r2SCAN run on ordered BaLaIn0.5Ga1.5Al2 in I4mm, using the Ba2Sr2InGa3Al4 cell parameters finished: density of states within about 0.4 eV of the Fermi level = 0.635 states/eV per atom
WC run on Al4P3As in Amm2 (remark: doubtful: it includes the strain energy of another functional's geometry) finished: formation energy = -0.56 eV/atom
HSE06 run on NV6 in P-31m, using the Ti6N cell parameters finished: computed band gap = 0.00 eV
r2SCAN run on Si5Sn in P3m1, biaxial ε∥ = -1.5%, (0001) plane finished: strain normal to the (0001) plane = 0.627 %